Q: What does DFT-r2SCAN give for PtV₁₅ (space group No. 221)?
A: The DOS at EF with SOC is 1.29 per eV per atom and the spin-orbit-corrected cohesive energy E_coh is 4.81 eV atom⁻¹.